Computed values

[r2SCAN] hydrogen interstitial near the heterointerface of an amorphous La2O3 film on amorphous SiO2, 5.5 Å into the amorphous La2O3 from interface 1, bonded to 1 La + 1 O at charge +2, bonded to 4 La at charge -1 (remark: one site in one model; includes a wider rearrangement of the stack; not converged with the cell's size; its depth differs with its charge; the same calculation in HSE06 missed its lab check): +1/-1 trap level above the valence band edge of amorphous La2O3 = 2.54 eV